DFT results

According to r²SCAN ΔSCF on r²SCAN+rVV10 geometries, a C atom (in C5H5FeO3; bonded to H, O and 2 C; one of 2 alike) of the adsorbed product of the step O-Fe(C5H5)* + O3 → O-Fe(C5H5O3)* (earlier: FeCp2 binds at O-H and loses Cp as CpH) on α-cristobalite SiO2(101) slab with single (Q3) silanols at a coverage of 4.9 nm⁻² (coverage 0.61 per nm²) (remark: its lab check passed, but had no case like this; the product may have lower forms; less sure, as electrons probably drifted into a level that the hole pulls down) has a C 1s binding energy (referenced to the vacuum level of the adsorbate-free surface, calibrated to one measured line) of 292.00 eV.
At the HSE06 ΔSCF on r²SCAN+rVV10 geometries level, a C atom (in C4H10AlO; bonded to 3 H and C; one of 2 alike) of the adsorbed product of the step O-H* + AlMe2(OiPr) → O-AlMe(OiPr)* + CH4 on hydroxylated monoclinic HfO2(-111), with 2.3 terminal OH, 2.3 bridging OH and 2.3 H2O per nm² (coverage 0.76 per nm²) (remark: its lab check passed, but had no case like this; the product may have lower forms) shows a C 1s binding energy (referenced to the vacuum level of the adsorbate-free surface, calibrated to one measured line) of 289.68 eV.
According to HSE06 ΔSCF on r²SCAN+rVV10 geometries, a C atom (in a molecule with no bond to the surface; bonded to 2 H, O and C; one of 4 alike) of intact adsorbed Si(OEt)4 on hydroxylated (0001) surface of α-Al2O3 with a bridging OH density of 15.3 nm⁻² (coverage 0.73 per nm²) (remark: its lab check passed, but had no case like this) has a C 1s binding energy (referenced to the vacuum level of the adsorbate-free surface, calibrated to one measured line) of 291.20 eV.
At the HSE06 ΔSCF on r²SCAN+rVV10 geometries level, a C atom (bonded to 3 H and C; one of 2 alike) of intact adsorbed AlMe2(OiPr) on adsorbate-free β-Si3N4(0001) (coverage 0.67 per nm²) (remark: its lab check passed, but had no case like this; the surface is metastable, as it has a lower form; at best metastable, as a reacted form is lower) shows a C 1s binding energy (referenced to the vacuum level of the adsorbate-free surface, calibrated to one measured line) of 291.08 eV.
According to HSE06 ΔSCF on r²SCAN+rVV10 geometries, a C atom (bonded to H and 2 C, and to Zn of the surface) of intact adsorbed acetylacetone (enol) on hydroxylated wz-ZnO(0001) (5.6 μ-OH nm⁻²) (coverage 0.92 per nm²) (remark: the slab has an unscreened polarization field; the slab's own field lowers the top's lines by roughly 0.2 eV against the substrate's; at best metastable, as a reacted form is lower; a bond of the surface opens) has a C 1s binding energy (referenced to the vacuum level of the adsorbate-free surface, calibrated to one measured line) of 287.26 eV.